First-principles data

compound	space group	case	method	remark	surface energy σ [J m-2]
SrCaPdGa	Amm2	(010) surface, 10.9 Å film	r2SCAN+SOC	doubtful: it includes the strain energy of another functional's geometry	0.8
orthorhombic Fe₂Pd₆Cu (100)	Fmmm	5.8 Å thick film	DFT-HSE06	doubtful: it includes the strain energy of another functional's geometry	1.6